Simulation summary

Task: estimate the LAK on r2SCAN geometries result for an In atom (bonded to 6 O; 3.83 Å from the defect) at an O vacancy (charge +2; the missing O was bonded to 3 In; nearest metals In at 2.1 Å, In at 2.4 Å, In at 2.5 Å, Ga at 3.1 Å and Zn at 3.5 Å) in amorphous In-Ga-Zn oxide (In:Ga:Zn = 5:1:3) (remark: such values missed their lab check, which had only other elements; a learned potential made the glass).
Answer: quadrupole coupling constant C_Q of ¹¹⁵In -268 MHz

Q: What does ωB97M-V//ωB97X-D3(BJ) give for the gas-phase dissociation Rh(allyl)(CO) → Rh(allyl) + CO (remark: not checked against measurements)?
A: The ΔE_diss(0 K) is 1.81 eV.

Q: What does RPBE-D3//r2SCAN+rVV10 give for AlMe2Cl adsorbed on aminated monoclinic HfO2(001), with 3.8 bridging NH2 and 3.8 bridging OH per nm² (coverage 0.95 per nm², intact) (remark: not checked against measurements; the surface is metastable, as it has a lower form)?
A: The adsorption energy relative to half a free dimethylaluminium chloride molecule, [AlMe2Cl]2 is -1.12 eV.

Task: estimate the HSE06 ΔSCF on r2SCAN+rVV10 geometries result for a C atom (in C2H3O2; bonded to 2 O and C) of reacted acetic acid (split into C2H3O2 (on Ga) and H (on O)) on bare β-Ga2O3 (010) surface (coverage 0.73 per nm²) (remark: its lab check passed, but had no case like this; the surface is metastable, as it has a lower form; other products may be lower; less sure, as electrons probably drifted into a level that the hole pulls down).
Answer: BE(C 1s) relative to E_vac of the surface prior to adsorption (single-line experimental calibration) 295.50 eV